First-principles data

PBE0@PBE gives the (010) surface plane of sinoite (Si2N2O) (5.5-Å-thick slab) a computed smallest direct gap of 4.968 eV.
DFT-LDA predicts that a (100)-oriented film of MgPb (approximately 11 Å thick, indexed in the ordered unit cell, with In on the outermost Mg sites) has a density of states within about 0.2 eV of the Fermi level of 0.424 states/eV per atom.
PBE+D3(BJ) gives a two-dimensional crystal of 6H-PbI2 (1-layer) a mean distance to the nearest neighbour of 3.245 Å, a height between the outermost atoms of 3.813 Å and a lattice constant a of 4.548 Å.
DFT (PBEsol) predicts that VNbO4 (No. 14) has a density of states within about 0.4 eV of the Fermi level of 0.442 states/eV per atom, a spin polarisation near the Fermi level of 70.44 % and a largest spin moment on one atom of 1.297 μB.
PET-OMat-S (machine-learned potential) gives Mg2Cu3Ag (R-3m) a shear modulus (Hill average) of 30.78 GPa, a Young's modulus (Hill average) of 82.28 GPa, a highest zone-centre vibration of the computed cell of 288.2 cm⁻¹, a Poisson's ratio (Hill average) of 0.337, a longitudinal speed of sound in a polycrystal of 4.515 km/s and a transverse speed of sound in a polycrystal of 2.241 km/s.
DFT-LDA predicts that the (001) surface plane of β-Co (6.9-Å-thick slab) has a density of states within about 0.2 eV of the Fermi level of 1.324 states/eV per atom, a spin polarisation near the Fermi level of -70.59 % and a largest spin moment on one atom of 1.757 μB.
DFT (PBEsol) gives Si substituting for Al (10-fold site) in PtCuAl4 (R-3m) (1 in 16) a lattice constant a of 4.097 Å, a lattice constant c of 20.14 Å, a mean distance from the doped site to its 10 nearest neighbours of 2.716 Å and a change in volume per atom of -0.757 %.
DFT (PBEsol) gives the S_F defect (site 3 of 3) in Ba2HF3 (No. 160) (1 out of 12) a substitution energy of 5.81 eV.